DFT results

Calculations on AlW3N6 (P6_3/mcm) with a learned potential, on a structure that the potential relaxed and DFT didn't yield a V_MLIP (MLIP-relaxed geometry, not DFT-relaxed) of 10.81 Å^3/atom, a formation energy from a machine-learning potential on its own relaxed structure without DFT relaxation of -0.296 eV per atom and a ML-potential decomposition energy (negative if stable, structure relaxed by the potential and not by DFT) of 313 meV per atom. Calculations on Y3Ag2In (P-3m1) with r2SCAN yield a theoretical density of 6.67 g/cm3, an energy relative to the most stable decomposition products of 8 meV per atom, an energy of cohesion of 3.85 eV per atom and a density of states at the Fermi level of 0.72 per eV per atom. Calculations on Fe5Co4Ge (Cmmm) with r2SCAN yield a bulk modulus K of 195 GPa. With r²SCAN+rVV10, we obtain for the (010) facet of PdRuTe4 (P2_1/c) an E_surf of 0.65 J m-2. With r2SCAN, we obtain for the (100) surface of Ga8Al7Ge2SiAs14 (Fmm2) a r2SCAN energy change on adsorption of NH3 without dissociation of -1.58 eV. Calculations on the (021) facet of Ba4Nb2O9 (P2/c) with r2SCAN yield an E_surf of 0.66 J m-2. With r2SCAN, we obtain for Mn2FeOs2Ir (C2/m) a volume of 13.2 Å^3/atom. With G0W0 with spin-orbit coupling, we obtain for CaAl2Te4 (I422) a theoretical electronic band gap of 2.40 eV. With r²SCAN+rVV10, we obtain for the (011) facet of TbMgAlTe4 (Pnma) an E_surf of 0.59 J m-2. With r2SCAN, we obtain for Re5CN (P-3m1) a theoretical density of 19.01 g/cm3, an energy relative to the most stable decomposition products of 6 meV per atom, an energy of cohesion of 7.25 eV per atom and a density of states at the Fermi level of 0.23 per eV per atom. Calculations on SrLa3Hf2Ru2O12 (P1) with r2SCAN yield a bulk modulus K of 180 GPa. Calculations on the (001) surface of HgCd2O2(OH)Cl (C2/m) with HSE06, as a correction to r²SCAN+rVV10 yield a HSE06 depth of the valence band maximum below the vacuum level of 8.61 eV and an E_vac − EC (HSE06) of 6.25 eV. With r2SCAN, we obtain for ThPtSn (F-43m) a theoretical density of 11.54 g/cm3, an energy relative to the most stable decomposition products of -111 meV per atom and an energy of cohesion of 6.11 eV per atom. With r2SCAN, we obtain for La2NF (I4_1/amd) a magnetization M of 0.00 μ_B/atom. Calculations on Li2Mg2SiTeS4 (Imm2) with HSE06 yield a theoretical electronic band gap of 2.72 eV. Calculations on the (010) facet of CrB-type yttrium monosilicide (Cmcm) with r2SCAN yield an electron work function of 2.32 eV.